First-principles data

ZrRuN [P4/nmm, No. 129]; DFT-r2SCAN; N(E) within ~0.2 eV of E_F 0.621 states/eV per atom; spin polarization P close to the Fermi level -4.53 %; largest atomic spin magnetic moment 0.512 μB
CsCl-type PdCa [Pm-3m, No. 221]; SevenNet-0 (machine-learned potential); volume 22.1 Å³/atom
TiSiC2 [R3m, No. 160], under biaxial strain of -0.75% in the (0001) plane; DFT-r2SCAN; elastic strain energy 2.111 meV/atom; mean in-plane normal stress in the tension-positive convention -3.213 GPa
Al3P2As [I-4m2]; GFN1-xTB (tight binding); incompressibility 69 GPa